DFT results

the first transition state in the aqueous cleavage of the Si-Cl bond of SiCl3-Cl by HF, 3 further explicit waters, etchant at 1 mol/L, associative path; at this point: Si-F forms and 2 H transfers
functional: ωB97M-V/SMD//B3LYP-D4
Si–Cl(leaving group) Wiberg bond index: 0.88
central Si atomic charge (IAO): 1.20 e
partial charge on the leaving chlorine from intrinsic atomic orbital analysis: -0.31 e
Wiberg bond order of the Si–F bond being formed: 0.14

first transition state in the aqueous cleavage of the Si-Cl bond of Si(OSiH3)(OH)2-Cl (a cluster model of SiO2 with leftover Cl) by HF, 3 further explicit waters, etchant at 1 mol/L, associative path; at this point: Si-F forms and 2 H transfers
functional: ωB97M-V/SMD//B3LYP-D4
Si–Cl(leaving group) Wiberg bond index: 0.74
central Si atomic charge (IAO): 1.77 e
partial charge on the leaving chlorine from intrinsic atomic orbital analysis: -0.43 e
Wiberg bond order of the Si–F bond being formed: 0.18

second intermediate in the aqueous cleavage of the Si-Cl bond of SiCl3-Cl by water (helped by HF), 3 further explicit waters, etchant at 1 mol/L, associative path; at this point: adduct
functional: ωB97M-V/SMD//B3LYP-D4
Si–Cl(leaving group) Wiberg bond index: 0.64
central Si atomic charge (IAO): 1.35 e
partial charge on the leaving chlorine from intrinsic atomic orbital analysis: -0.51 e

the intermediate in the aqueous cleavage of the Si-Cl bond of Si(OH)3-Cl by water, 3 further explicit waters, in pure water, associative path; at this point: adduct
functional: ωB97M-V/SMD//B3LYP-D4
Si–Cl(leaving group) Wiberg bond index: 0.47
central Si atomic charge (IAO): 1.81 e
partial charge on the leaving chlorine from intrinsic atomic orbital analysis: -0.62 e

second transition state in the aqueous cleavage of the Si-Cl bond of Si(OSiH3)(OH)2-Cl (a cluster model of SiO2 with leftover Cl) by HF2⁻, 3 further explicit waters, etchant at 1 mol/L, associative path; at this point: Si-Cl breaks
functional: ωB97M-V/SMD//B3LYP-D4
Si–Cl(leaving group) Wiberg bond index: 0.28
central Si atomic charge (IAO): 1.90 e
partial charge on the leaving chlorine from intrinsic atomic orbital analysis: -0.75 e

Si(SiH3)3-Cl(aq), reactant, before attack at the bond written as a dash
functional: ωB97M-V/SMD//B3LYP-D4
Si–Cl(leaving group) Wiberg bond index: 0.82
central Si atomic charge (IAO): 0.22 e
partial charge on the leaving chlorine from intrinsic atomic orbital analysis: -0.38 e
E(HOMO): -9.617 eV
orbital energy of the possibly diffuse LUMO: 0.582 eV

intermediate in the aqueous cleavage of the Si-Cl bond of Si(OSiH3)(OH)2-Cl (a cluster model of SiO2 with leftover Cl) by HF2⁻, 3 further explicit waters, etchant at 1 mol/L, associative path; at this point: adduct
functional: ωB97M-V/SMD//B3LYP-D4
Si–Cl(leaving group) Wiberg bond index: 0.49
central Si atomic charge (IAO): 1.82 e
partial charge on the leaving chlorine from intrinsic atomic orbital analysis: -0.60 e
Si-F Wiberg bond order (new bond): 0.48

intermediate in the aqueous cleavage of the Si-Cl bond of Si(SiH3)3-Cl (a cluster model of silicon after a halogen's etch) by NH3, 3 further explicit waters, etchant at 1 mol/L, associative path; at this point: adduct
functional: ωB97M-V/SMD//B3LYP-D4
Si–Cl(leaving group) Wiberg bond index: 0.22
central Si atomic charge (IAO): 0.29 e
partial charge on the leaving chlorine from intrinsic atomic orbital analysis: -0.67 e
Si-N Wiberg bond order (new bond): 0.54

the second transition state in the aqueous cleavage of the Si-Cl bond of SiCl3-Cl by water (helped by HF), 3 further explicit waters, etchant at 1 mol/L, associative path; at this point: Si-O forms
functional: ωB97M-V/SMD//B3LYP-D4
Si–Cl(leaving group) Wiberg bond index: 0.73
central Si atomic charge (IAO): 1.30 e
partial charge on the leaving chlorine from intrinsic atomic orbital analysis: -0.43 e
Wiberg bond order of the Si–O bond being formed: 0.05

first transition state in the aqueous cleavage of the Si-Cl bond of Si(OSiH3)2(OH)-Cl (a cluster model of SiO2 with leftover Cl) by water, 3 further explicit waters, in pure water, associative path; at this point: Si-O forms
functional: ωB97M-V/SMD//B3LYP-D4
Si–Cl(leaving group) Wiberg bond index: 0.68
central Si atomic charge (IAO): 1.76 e
partial charge on the leaving chlorine from intrinsic atomic orbital analysis: -0.47 e
Wiberg bond order of the Si–O bond being formed: 0.23

transition state in the aqueous cleavage of the Si-Cl bond of Si(OH)3-Cl by OH⁻, 3 further explicit waters, etchant at 1 mol/L, direct path with no adduct; at this point: Si-O forms, Si-Cl breaks and 2 H transfers
functional: ωB97M-V/SMD//B3LYP-D4
Si–Cl(leaving group) Wiberg bond index: 0.58
central Si atomic charge (IAO): 1.74 e
partial charge on the leaving chlorine from intrinsic atomic orbital analysis: -0.55 e
Wiberg bond order of the Si–O bond being formed: 0.24

intermediate in the aqueous cleavage of the Si-Cl bond of SiH3-Cl by HF, 3 further explicit waters, etchant at 1 mol/L, associative path; at this point: adduct
functional: ωB97M-V/SMD//B3LYP-D4
Si–Cl(leaving group) Wiberg bond index: 0.47
central Si atomic charge (IAO): 0.94 e
partial charge on the leaving chlorine from intrinsic atomic orbital analysis: -0.67 e
Si-F Wiberg bond order (new bond): 0.40

the intermediate in the aqueous cleavage of the Si-Cl bond of SiH2(SiH3)-Cl (a cluster model of silicon after a halogen's etch) by acid hydrolysis with H3O⁺, 3 further explicit waters, etchant at 1 mol/L, associative path; at this point: adduct
functional: ωB97M-V/SMD//B3LYP-D4
Si–Cl(leaving group) Wiberg bond index: 0.67
central Si atomic charge (IAO): 0.64 e
partial charge on the leaving chlorine from intrinsic atomic orbital analysis: -0.50 e
Si-O Wiberg bond order (new bond): 0.21

transition state in the aqueous cleavage of the Si-Cl bond of Si(OSiH3)2(OH)-Cl (a cluster model of SiO2 with leftover Cl) by HF2⁻, 3 further explicit waters, etchant at 1 mol/L, direct path with no adduct; at this point: Si-F forms and Si-Cl breaks
functional: ωB97M-V/SMD//B3LYP-D4
Si–Cl(leaving group) Wiberg bond index: 0.68
central Si atomic charge (IAO): 1.77 e
partial charge on the leaving chlorine from intrinsic atomic orbital analysis: -0.47 e
Wiberg bond order of the Si–F bond being formed: 0.18